First-principles data

Compound & Theory & Remark & Result \\
\hline
melt-quenched amorphous In$_{0.43}$Sn$_{0.39}$Zn$_{0.18}$O$_{1.605}$ & r2SCAN+rVV10 & a learned potential made the glass & mass density (ρ) 6.610 g/cc; Young modulus 114.412 GPa; mean cation coordination number 5.478; mean nearest-neighbour bond distance 2.096 Å; per-atom formation energy -1.747 eV/atom \\
amorphous In88W12 oxide & r2SCAN+rVV10 & a learned potential made the glass; this method failed its lab check; its conductivities tend to be low & κ$_{AF}$ at 100 K 0.421 W m-1 K-1; κ$_{AF}$ at 150 K 0.547 W m-1 K-1; κ$_{AF}$ at 200 K 0.634 W m-1 K-1; κ$_{AF}$ at 250 K 0.693 W m-1 K-1; κ$_{AF}$ at 400 K 0.783 W m-1 K-1; κ$_{AF}$ at 500 K 0.810 W m-1 K-1 \\
amorphous Ga95In5 oxide & r2SCAN+rVV10 & a learned potential made the glass & c$_v$ (harmonic, 100 K) 0.197 J g⁻¹ K⁻¹; c$_v$ (harmonic, 150 K) 0.298 J g⁻¹ K⁻¹; c$_v$ (harmonic, 200 K) 0.376 J g⁻¹ K⁻¹; c$_v$ (harmonic, 250 K) 0.437 J g⁻¹ K⁻¹; c$_v$ (harmonic, 300 K) 0.482 J g⁻¹ K⁻¹; c$_v$ (harmonic, 400 K) 0.540 J g⁻¹ K⁻¹ \\
melt-quenched amorphous (Al2O3)0.361(HfO2)0.639 & r2SCAN+rVV10 & a learned potential made the glass & c$_v$ (harmonic, 500 K) 0.468 J g⁻¹ K⁻¹; c$_v$ (harmonic, 600 K) 0.488 J g⁻¹ K⁻¹ \\